First-principles data

A Ga atom (bonded to 5 O; 3.92 Å from the defect) at an O vacancy (charge +2; the missing O was bonded to 2 In and 1 Ga; nearest metals In at 2.3 Å, Ga at 2.9 Å, In at 3.0 Å, Ga at 3.7 Å and Ga at 3.8 Å) in amorphous InGaZnO4 was studied in LAK on r2SCAN geometries (remark: such values missed their lab check; a learned potential made the glass), where its ⁷¹Ga quadrupole coupling C_Q (eQV_zz/h) equals 18.0 MHz.